At the DFT (r2SCAN) level, SnCo2La2 (#15) shows a volume of 23 A^3/atom.

At the DFT (r2SCAN) level, Np3AcTl2O12 (#166) shows a volume of 17 A^3/atom.

According to DFT (r2SCAN), Au3IrSr6 (#14) has a volume of 34 A^3/atom.

According to DFT (r2SCAN), NaTiO5As (#14) has a volume of 12 A^3/atom.